Computed values

According to r²SCAN, SrPbCdO2Br2 (Cm) (with the lattice vectors of BaPbCdO2Br2) has a lowest zone-center optical phonon frequency (negative if imaginary) of 46.27 cm^-1.
According to r2SCAN+D3(BJ)-ATM, BiSF (P63mc) has a lowest zone-center optical phonon frequency (negative if imaginary) of 29.31 cm^-1, a mean electronic dielectric constant ε∞ of 6.669, a directionally averaged long-wavelength refractive index of 2.582 and a signed birefringence (nε − nω) of -0.025.
According to GFN1-xTB (tight binding), WZr2S3Se3 (P3m1) (remark: doubtful: it relaxed to a cell whose proportions differ from the given one's by over 8%) has a lowest zone-center optical phonon frequency (negative if imaginary) of -55.73 cm^-1.
At the HSE06 level, CuGaSnTe4 (I-4) shows a lowest zone-center optical phonon frequency (negative if imaginary) of 53.59 cm^-1.
According to r²SCAN, Ca2H3Br (P-3m1) has a lowest zone-center optical phonon frequency (negative if imaginary) of 102.4 cm^-1, a mean electronic dielectric constant ε∞ of 4.376 and a directionally averaged long-wavelength refractive index of 2.092.
At the r²SCAN level, Ca2SnF8 (C2/m) (+2.25% shear strain between [010] and [001]) shows a lowest zone-center optical phonon frequency (negative if imaginary) of 109.2 cm^-1, a mean electronic dielectric constant ε∞ of 2.167 and a directionally averaged long-wavelength refractive index of 1.472.
At the PBEsol level, ordered Cd0.875Zn0.125Se (P3m1) shows a lowest zone-center optical phonon frequency (negative if imaginary) of 17.03 cm^-1, a lattice thermal conductivity at room temperature, averaged over x, y and z of 4.417 W m-1 K-1, an in-plane (⊥ c) lattice thermal conductivity at room temperature of 4.479 W m-1 K-1, a κL,c(300 K) of 4.294 W m-1 K-1 and a direction-averaged lattice contribution to the thermal conductivity at room temperature with every element isotopically pure of 4.493 W m-1 K-1.
At the MACE-MPA-0 (machine-learned potential) level, Ge3Sn5 (R3m) shows a lowest zone-center optical phonon frequency (negative if imaginary) of 24.53 cm^-1.
At the PBEsol level, SrCu4Sb2 (R-3m) shows a lowest zone-center optical phonon frequency (negative if imaginary) of 11.75 cm^-1.
At the SOGGA level, ordered W0.5Mo0.5Pt (P4/mmm) shows a lowest zone-center optical phonon frequency (negative if imaginary) of 97.26 cm^-1.
According to PET-OMat-S (machine-learned potential), FeRh4Ge3 (P4/mmm) (on the lattice of FeCo4Ge3) has a lowest zone-center optical phonon frequency (negative if imaginary) of 77.30 cm^-1.
At the EAM (force field) level, WCu2Al (P4mm) shows a lowest zone-center optical phonon frequency (negative if imaginary) of 109.6 cm^-1.